Computed values

monoclinic Au₃Ag₂CuIn₂ (010) (space group Cm) (6.0 Å thin film) was studied in HSE06 hybrid DFT (remark: doubtful: it includes the strain energy of another functional's geometry), where its specific surface energy equals 0.60 J/m^2.
monoclinic CuAuF₅ (space group C2/c) was studied in r2SCAN+rVV10, where its largest on-site spin moment equals 0.771 Bohr magnetons.
trigonal CrWCN (space group P3m1) was studied in PBEsol+SOC, where its density of states within about 0.2 eV of the Fermi energy equals 0.512 states/eV per atom.
rhombohedral Zr₃O₂ (space group R-3c) was studied in HSE06 hybrid DFT (remark: doubtful: it includes the strain energy of another functional's geometry), where its enthalpy of formation equals -2.19 eV per atom.